DFT (LDA) run on NiTe2 (nickel ditelluride) (space group P63/mmc, No. 194) (remark: doubtful: it includes the strain energy of another functional's geometry) finished: formation energy per atom = -0.07 eV per atom; vs measured: NiTe2 (P-3m1): formation enthalpy = -21 kcal/mol (298 K)
PET-OMat-S (machine-learned potential) run on AuFe4Tb (space group F-43m, No. 216) finished: formation energy per atom = -0.07 eV per atom
MACE-MPA-0 (machine-learned potential) run on SnSc2S4 (space group Cmcm, No. 63) finished: formation energy per atom = -1.46 eV per atom
SOGGA run on GaIn2Mg3Ca3 (space group P-62m, No. 189) finished: formation energy per atom = -0.35 eV per atom
TM run on TlZr2N (space group P63/mmc, No. 194) (remark: doubtful: it includes the strain energy of another functional's geometry) finished: formation energy per atom = -1.11 eV per atom
DFT (r2SCAN) run on WMoCo8Al2 (space group P3m1) (remark: doubtful) finished: formation energy per atom = -0.06 eV per atom
AM05 run on GaFeV2 (space group Ama2, No. 40) (remark: doubtful: it includes the strain energy of another functional's geometry) finished: formation energy per atom = -0.29 eV per atom
DFT (LDA) run on AlScZn4O7 (space group P63/mmc, No. 194) (remark: doubtful: it includes the strain energy of another functional's geometry) finished: formation energy per atom = -2.43 eV per atom
MACE-MPA-0 (machine-learned potential) run on Sn5Co2Sc4 (space group C2/m, No. 12) finished: formation energy per atom = -0.49 eV per atom
optPBE-vdW run on CaRhF6 (space group R-3) (remark: doubtful: it includes the strain energy of another functional's geometry) finished: formation energy per atom = -2.59 eV per atom
hybrid DFT (HSE06) run on Al7Ag2Y3 (space group R-3m, No. 166) (remark: doubtful: it includes the strain energy of another functional's geometry) finished: formation energy per atom = -0.52 eV per atom
r2SCAN+rVV10 run on C5H9F4Hg2NO2 (space group P1, No. 1) (remark: doubtful: it includes the strain energy of another functional's geometry) finished: formation energy per atom = -0.71 eV per atom
MACE-MPA-0 (machine-learned potential) run on NiPdCo (space group Imm2, No. 44) finished: formation energy per atom = 0.05 eV per atom
DFT (PBEsol) run on CdKFBrCl (space group P1, No. 1) finished: formation energy per atom = -1.77 eV per atom
DFT (r2SCAN) run on Na2TlInBr4 (space group Imma) (remark: doubtful: it includes the strain energy of another functional's geometry) finished: formation energy per atom = -1.40 eV per atom
r2SCAN+rVV10 run on InFeRuTa (space group F-43m, No. 216) finished: formation energy per atom = -0.12 eV per atom
MACE-MPA-0 (machine-learned potential) run on CuAu2Sn4 (space group C2/m) finished: formation energy per atom = -0.11 eV per atom
DFT (r2SCAN) run on Ta2P (space group I4/mcm, No. 140) finished: formation energy per atom = -0.67 eV per atom
MACE-MPA-0 (machine-learned potential) run on Nb8Pt (space group Fmmm) finished: formation energy per atom = -0.16 eV per atom
DFT (PBEsol) run on Rb2LiBiF6 (space group Fm-3m) finished: formation energy per atom = -2.66 eV per atom
OFR2 run on Mo3NbSe7Te (space group P3m1, No. 156) (remark: doubtful: it includes the strain energy of another functional's geometry) finished: formation energy per atom = -0.72 eV per atom
rMS-RPBEl run on Al3Y2 (space group Cmcm, No. 63) (remark: doubtful: it includes the strain energy of another functional's geometry) finished: formation energy per atom = -0.48 eV per atom
DFT (PBEsol) run on PbIn4Au2 (space group I4mm, No. 107) finished: formation energy per atom = -0.07 eV per atom
r2SCAN+rVV10 run on MgZr3O (space group Cmcm) finished: formation energy per atom = -1.16 eV per atom